{"formula": "Na2Ag2TiSe4", "sg": "C222", "xc": "PBEsol", "electron effective mass m* [m_0]": 0.49}
{"formula": "ZnGa2Se3Te", "sg": "P1", "xc": "r2SCAN", "electron effective mass m* [m_0]": 0.16}
{"formula": "orthorhombic ZrBa6Te3Se5", "sg": "Fmm2", "xc": "PBEsol", "electron effective mass m* [m_0]": 0.57}
{"formula": "tetragonal CdCuAgGeS4", "sg": "I-4", "xc": "r2SCAN", "electron effective mass m* [m_0]": 0.14}